DFT results

| crystal | space group | theory | result |
|---|---|---|---|
| Li3TaO4 | P63mc | HSE06 | E_form -2.55 eV atom⁻¹ |
| tetragonal PbFeSb₂Te₅ | P4₂/m, tetragonal | r²SCAN+rVV10 | maximum on-site magnetic moment 3.33 μ_B; saturation magnetisation μ_0M_s 0.00 T; magnitude of the spin polarization at the Fermi level 0.0 %; energy by which FM order is favored over the best competing order -63 meV per magnetic atom |
| half-Heusler TmNiSb | - | r2SCAN | crystal density 9.53 g/cc; formation energy ΔEcp relative to the most competing phases -126 meV/atom |
| tetragonal BaCo₂Ru₂B₄ | P4̄, tetragonal | PBE | shear modulus G 96 GPa; Young modulus 245 GPa |